Computed values

Q: What does SevenNet-l3i5 (machine-learned potential) give for orthorhombic Ni₃Pd [Pmmn]?
A: The E_form is 0.01 eV per atom.